At the LDA level, Mg$_5$AlIn (C2/m) (remark: doubtful: it includes the strain energy of another functional's geometry) shows a ΔH$_{mix}$ relative to Mg$_5$In$_2$ (C2/m) and Mg$_5$Al$_2$ (C2/m) of -0.910 meV/atom.